- α-cristobalite SiO2(101) with 4.9 single silanols per nm², O atom (in C3H8AlO2; bonded to H and Al) of the adsorbed product of the step O-AlMe(OiPr)* + H2O → O-Al(OH)(OiPr)* + CH4 (earlier: AlMe2(OiPr) monomer binds at O-H and loses Me as CH4), coverage 0.61 per nm²: HSE06 ΔSCF on r2SCAN+rVV10 geometries (remark: its lab check passed, but had no case like this; the product may have lower forms) O 1s BE (vs. E_vac of the adsorbate-free surface, one-point calibration to experiment) 537.24 eV, O 1s chemical shift referenced to the substrate's own O 1s line -0.71 eV
- Mo(110)-(2×1)-O (θ = 1/2, 3-fold hollow sites), surface O atom (bonded to 3 Mo, and to Si of the adsorbate; 0.3 Å above the adsorbate-free surface's top heavy atom) beside reacted SiMe3(OEt) (split into C3H9Si (on O) and C2H5O (on Mo)), adsorbed at an areal density of 0.89/nm²: PBEsol ΔSCF on r2SCAN+rVV10 geometries (remark: its lab check passed, but had no case like this; other products may be lower) O 1s BE (vs. E_F, one-point calibration to experiment) 531.64 eV
- amorphous Al2O3 between TiN(001) electrodes with 5.2 more O per nm², O atom (bonded to 5 Ti at 2.06 to 2.27 Å; 0.1 Å from the defect's centre; in the electrode's outer plane) at an N vacancy (in the electrode's outer plane) in a stack: LAK ΔSCF on r2SCAN geometries (remark: atoms' shifts narrowly missed their lab check; one small model of the interface; the stack has a lower, rebuilt form; includes a wider rearrangement of the stack; atoms move off their sites; the oxide's binding energies are probably too high) O 1s BE (vs. E_F, calibrated to one measured line) 530.64 eV
- OH-terminated amorphous Al2O3 (7.2 OH nm⁻²), surface O atom (bonded to 2 Al; 2.2 Å below the adsorbate-free surface's top heavy atom) beside reacted CF2 (turned into CH2F2O (with H2O from the slab, with no bond to the surface)), adsorbed at an areal density of 0.90/nm²: PBEsol ΔSCF on r2SCAN+rVV10 geometries (remark: its lab check passed, but had no case like this; one small patch, and a learned potential made the glass; the surface is metastable, as it has a lower form; other products may be lower) O 1s BE (vs. E_vac of the adsorbate-free surface, one-point calibration to experiment) 535.61 eV, O 1s chemical shift referenced to the substrate's own O 1s line -0.43 eV
- hydroxyl-covered monoclinic HfO2(001) with a bridging OH density of 7.6 × 10¹⁴ cm⁻², surface O atom (bonded to 2 Hf, and to Hf of the adsorbate; 0.2 Å below the adsorbate-free surface's top heavy atom) beside the adsorbed product of the step O-Hf(NEtMe)3* + H2O → O-Hf(NEtMe)2(OH)* + HNEtMe (earlier: Hf(NEtMe)4 binds at O-H and loses NEtMe as HNEtMe), adsorbed at an areal density of 0.95/nm²: PBEsol ΔSCF on r2SCAN+rVV10 geometries (remark: its lab check passed, but had no case like this; the product may have lower forms) O 1s BE (vs. E_vac of the adsorbate-free surface, one-point calibration to experiment) 535.35 eV, O 1s chemical shift referenced to the substrate's own O 1s line -0.06 eV
- monoclinic HfO2(010) between W(110) electrodes, O atom (bonded to 3 Hf at 2.09 to 2.27 Å and 1 W at 2.15 Å; 2.1 Å into the monoclinic HfO2(010) from the electrode's outer plane) in a stack: r2SCAN ΔSCF (remark: atoms' shifts narrowly missed their lab check; one small model of the interface; the oxide's binding energies are probably too high) O 1s BE (vs. E_F, calibrated to one measured line) 531.27 eV
- bare TiN(100), O atom (bonded to C, and to Ti of the surface) of intact adsorbed benzaldehyde, coverage 0.86 per nm²: PBEsol ΔSCF on r2SCAN+rVV10 geometries (remark: its lab check passed, but had no case like this) O 1s BE (vs. E_F, one-point calibration to experiment) 531.10 eV
- hydroxyl-covered monoclinic ZrO2(-111) with a bridging OH density of 4.5 × 10¹⁴ cm⁻², surface O atom (bonded to 3 Zr, and to B of the adsorbate; 0.8 Å below the adsorbate-free surface's top heavy atom) beside reacted B2H6 (rearranged), adsorbed at an areal density of 0.75/nm²: HSE06 ΔSCF on r2SCAN+rVV10 geometries (remark: its lab check passed, but had no case like this; other products may be lower) O 1s BE (vs. E_vac of the adsorbate-free surface, one-point calibration to experiment) 536.01 eV, O 1s chemical shift referenced to the substrate's own O 1s line 1.37 eV
- monoclinic HfO2(001) between TaN(001) electrodes, O atom (bonded to 3 Hf at 2.11 to 2.53 Å and 1 Ta at 2.23 Å; 2.2 Å into the monoclinic HfO2(001) from the electrode's outer plane) in a stack: PBEsol ΔSCF on r2SCAN geometries (remark: atoms' shifts narrowly missed their lab check; one small model of the interface; the stack has a lower, rebuilt form; the oxide's binding energies are probably too high) O 1s BE (vs. E_F, calibrated to one measured line) 531.97 eV
- monoclinic HfO2(010) between Mo(110) electrodes with 5.6 more O per nm², O atom (bonded to 2 Hf at 2.23 to 2.28 Å and 3 Mo at 2.27 to 2.47 Å; 1.6 Å into the monoclinic HfO2(010) from the electrode's outer plane) in a stack: r2SCAN ΔSCF (remark: atoms' shifts narrowly missed their lab check; one small model of the interface; the oxide's binding energies are probably too high) O 1s BE (vs. E_F, calibrated to one measured line) 530.81 eV
- gaseous ozone (O3), O atom (bonded to O; one of 2 alike), isolated molecule: RPBE ΔSCF on r2SCAN+rVV10 geometries O 1s binding energy (referenced to the vacuum level, calibrated to one measured line) 541.58 eV, O 1s chemical shift referenced to the oxygen atom bonded to 2 H in the free H2O molecule 1.68 eV
- uncovered (111) face of rhodium, O atom (bonded to N) of intact adsorbed NO, adsorbed at an areal density of 1.01/nm²: RPBE ΔSCF on r2SCAN+rVV10 geometries O 1s BE (vs. E_F, one-point calibration to experiment) 530.74 eV
- orthorhombic Hf0.5Zr0.5O2 capacitor with W(001) electrodes and 6.0 excess oxygen atoms per nm², O atom (bonded to 2 W at 2.07 to 2.54 Å and 2 Zr at 2.09 to 2.18 Å; 1.7 Å into the orthorhombic Hf0.5Zr0.5O2 from the electrode's outer plane that the polarization points towards) in a stack: LAK ΔSCF on r2SCAN geometries (remark: atoms' shifts narrowly missed their lab check; one small model of the interface; the stack has a lower, rebuilt form; the oxide's binding energies are probably too high) O 1s BE (vs. E_F, calibrated to one measured line) 530.58 eV
- fluorinated bixbyite Y2O3(111) surface (3.1 bridging F/nm²): PBEsol ΔSCF on r2SCAN+rVV10 geometries (remark: its lab check passed, but had no case like this) O 1s core-level binding energy of an interior atom about 4 Å below the surface (relative to vacuum, calibrated against one experimental peak) 534.22 eV
- pristine AlN (10-10) facet, O atom (in ClMoO2; bonded to Mo) of reacted MoO2Cl2 (split into ClMoO2 (on Al and N) and Cl (on Al)), adsorbed at an areal density of 1.08/nm²: r2SCAN ΔSCF on r2SCAN+rVV10 geometries (remark: its lab check passed, but had no case like this; other products may be lower) O 1s BE (vs. E_vac of the adsorbate-free surface, one-point calibration to experiment) 535.24 eV
- OH-terminated amorphous InGaZnO4 (6.9 OH nm⁻²), surface O atom (bonded to H and Ga, and to W of the adsorbate; donating an H bond to O; 1.4 Å below the adsorbate-free surface's top heavy atom) beside the adsorbed product of the step O-H* + WF6 → O-WF5* + HF, adsorbed at an areal density of 0.86/nm²: PBEsol ΔSCF on r2SCAN+rVV10 geometries (remark: its lab check passed, but had no case like this; one small patch, and a learned potential made the glass; the surface is metastable, as it has a lower form; the product may have lower forms) O 1s BE (vs. E_vac of the adsorbate-free surface, one-point calibration to experiment) 537.04 eV, O 1s chemical shift referenced to the substrate's own O 1s line 2.39 eV